DFT results

formula	space group	case	theory	remark	index of refraction at 589 nm
B5N3As2	Imm2, #44	-	mBEEF	doubtful	2.771
Na2PbOTe	P4/mmm	on the lattice of Na2CdOTe	PBEsol	doubtful: two programs disagree under PBEsol	3.420